Formula  Symmetry  Method  Formation energy [eV/atom]
NaV2O4  Pnma, #62  DFT (r2SCAN)  -2.57
Tm3Mg3ZnGa2  P-62m, #189  DFT (r2SCAN)  -0.49
B2 PdBe  -  DFT (LDA)  -0.63
Zr5SnSb3  P6_3/mcm, #193  DFT (r2SCAN)  -0.76